Computed values

r2SCAN run on rhombohedral La₂Ca₂Li₁₂Te₃ (R3̄m, No. 166) finished: net magnetization = 0.00 μB/atom
r2SCAN run on SiO2 (Cc) finished: net magnetization = 0.00 μB/atom
r2SCAN run on rhombohedral InRu₅Sc₄ (R3̄m, No. 166) finished: net magnetization = 0.00 μB/atom
r2SCAN run on monoclinic NaK₂AsSeS₃ (Cm, No. 8) finished: net magnetization = 0.00 μB/atom
r2SCAN+rVV10 run on tetragonal Be₃As₂ (beryllium arsenide) (I4̄2d, No. 122) finished: net magnetization = 0.00 μB/atom
r2SCAN run on tetragonal TiPbRa₂O₆ (P4mm, No. 99) finished: net magnetization = 0.00 μB/atom
r2SCAN run on rhombohedral Be₃Pd₄Si (R3, No. 146) finished: net magnetization = 0.00 μB/atom
r2SCAN run on tetragonal YOF (yttrium oxyfluoride) (P4̄, No. 81) finished: net magnetization = 0.00 μB/atom